First-principles data

DFT-r2SCAN predicts that ScTc (space group Pm3̄m) has a shear modulus of 18.5 GPa and a modulus of elasticity in tension of 52.9 GPa.
r²SCAN+rVV10 gives CdSc₂Te₄ (space group Fd3̄m) a density ρ of 5.35 g/cm3, a decomposition energy ΔEd (compound minus competing phases) of 9 meV per atom and an atomisation energy per atom of 3.99 eV/atom.
r²SCAN+U gives a neutral O vacancy defect (v_O) in cubic perovskite FeO₃Sr a change in total cell magnetization due to one vacancy of 1.95 Bohr magnetons.
r²SCAN+rVV10 gives the (1 0 0) half-Heusler PdSbY surface (space group F4̄3m) a work function Φ of 3.6 eV.
HSEsol predicts that BaCa₂HfO₆Rb₂ (space group C2/m) has a theoretical direct gap Eg^dir of 4.55 eV, a density ρ of 5.84 g/cm3 and a decomposition energy ΔEd (compound minus competing phases) of 66 meV per atom.
DFT-r2SCAN predicts that NaPt (space group R3̄m) has a density ρ of 10.97 g/cm3, a decomposition energy ΔEd (compound minus competing phases) of 101 meV per atom, an atomisation energy per atom of 3.61 eV/atom and a density of states at the Fermi level of 0.32 per eV per atom.
DFT-HSE06 predicts that Cd15Ga16SnO16N16 (space group P1) has a theoretical VBM–CBM gap of 0.3 eV.
DD-r²SCANH with spin-orbit coupling gives FRb (space group P6₃/mmc) an Eg^dir − Eg (DD-r2SCANH) of 0.05 eV.
DFT-PBEsol gives CaGa₃NiY (space group P4̄m2) a net spin moment of 0.0 μ_B/atom.
HSE06 with spin-orbit coupling where it matters, over all directions gives Al₆Be₈Ge₂Mg₃N₁₆ (space group P3̄m1) a CBM effective mass of 0.39 mₑ.
the Bethe-Salpeter equation (on r²SCAN's bands) predicts that Ca3Al4O9 (space group Cmm2) has an Eb^BSE (lowest singlet exciton) of 0.644 eV, an energy offset ΔE of the lowest optically bright exciton from the lowest singlet state of 0.000 meV, an energy difference ΔE between the first non-dark singlet state and the lowest singlet state of 0.000 meV, a total oscillator strength f_tot of the first bright exciton of 0.26 per nm³, an oscillator strength f of the lowest-energy bright exciton, maximized over light polarization of 0.8 per nm³ and an exciton singlet–triplet splitting of 58.1 meV.
r²SCAN+rVV10 predicts that the (0001) AsGaO₃ surface (space group R3̄) has a surface energy per unit area of 0.1 J m⁻².